{"compound": "SiGe", "space_group": "P21", "method": "GFN1-xTB (tight binding)", "alloy formation energy referenced to the P43212 phases of germanium and silicon [meV/atom]": -61.86}